Simulation summary

Compound	Symmetry	Functional	Result
F$_{4}$NiSn	P-1	HSE06	average volume per atom 14.0 A^3/atom
La$_{3}$O$_{7}$Sb (1 0 1)	Cmcm	the study of adsorption in HSE06+D4 (starting from r²SCAN's structures)	OH adsorption energy (HSE06+D4) 0.33 eV